Simulation summary

compound, system, functional, remark, result
an adlayer of NH2 on Al/Cu-terminated η2-CuAl(001) (axes b < c < a), 1.23 nm² cell, rev-vdW-DF2, not checked against measurements, "ΔE_f per adsorbate at 0.8 nm^-2 vs. NH3(g) and H2(g), mean -1.26 eV"
adlayer of EtCp on Ir(100), 1.19 nm² cell, rev-vdW-DF2, "not checked against measurements; a forced packing, past saturation", "ΔE_f per adsorbate at 4.2 nm^-2 vs. CH4(g) and H2(g), mean 5.58 eV"
atomic oxygen adsorbed as a layer on Rh(100), 1.16 nm² cell, optB88-vdW//rev-vdW-DF2, the surface itself rearranges, "ΔE_f per adsorbate at 5.2 nm^-2 vs. O2(g), mean -2.14 eV; ΔE_f per adsorbate at 7.7 nm^-2 vs. O2(g), mean -2.07 eV; ΔE_f per adsorbate at 10.3 nm^-2 vs. O2(g), mean -1.87 eV"
adlayer of MeCp on Si-terminated HfSi(210) (axes b < c < a), 2.14 nm² cell, rev-vdW-DF2, not checked against measurements; the surface itself rearranges, "ΔE_f per adsorbate at 3.7 nm^-2 vs. CH4(g) and H2(g), mean 5.55 eV"
O-covered Ni2Al3(10-11) surface with Al termination (atomic O adlayer), 1.21 nm² cell, optB88-vdW//rev-vdW-DF2, not checked against measurements, "ΔE_f per adsorbate at 0.8 nm^-2 vs. O2(g), mean -4.72 eV; ΔE_f per adsorbate at 2.5 nm^-2 vs. O2(g), mean -4.74 eV; ΔE_f per adsorbate at 4.1 nm^-2 vs. O2(g), mean -4.68 eV"